Within r2SCAN meta-GGA, 2H-SiC (space group P63mc) (-1.5% uniaxial strain along [0001], other dimensions held) is found to have a mean distance to the nearest neighbour of 1.876 Å, a shortest distance from Si to its first shell of neighbours of 1.876 Å and a longest distance from Si to its first shell of neighbours of 1.877 Å. Within PET-OMAD-S (machine-learned potential), trigonal PbCd5Se6 (space group P3m1) ((0001) biaxial strain, ε = +1.2%) is found to have a volume of 30.0 Å³/atom. Within MACE-MPA-0 (machine-learned potential), tetragonal MnFeCo6 (space group P4/mmm) is found to have a lowest optical phonon at the zone centre (negative if imaginary) of 131.5 cm⁻¹. WMo (space group Cmmm) (+1% biaxial strain in the (010) plane) was studied in DFT (PBE), where its longest distance from W to its first shell of neighbours equals 2.776 Å and its strain normal to the (010) plane equals -0.894 %. Within DFT (PBE), orthorhombic Ni5Ga3Sn2 (space group Cmcm) is found to have a volume of 14.6 Å³/atom. Fe4RhCo3 (space group P4/mmm) was studied in r2SCAN meta-GGA, where its net magnetic moment equals 2.36 μB/atom. In experiments on Sc2O3 (Ia-3), the band gap is 5.7 eV. Within DFT-LDA, Sc2O3 (space group R-3c) is found to have a computed band gap of 4.18 eV. Within PET-OMAD-S (machine-learned potential), trigonal W2C (space group P-31m) ((0001) biaxial strain, ε_∥ = -2.25%, ε_⊥ = 0) is found to have an energy relative to the unstrained cell of 28.02 meV/atom and a mean in-plane stress, positive in tension of -17.02 GPa.